compound, symmetry, method, resistivity times mean free path along worst axis [×10⁻¹⁶ Ω m²], spin polarisation of current [%]
hexagonal Ni₃Rh₃Cu intermetallic, #176, r²SCAN, 15.4, 60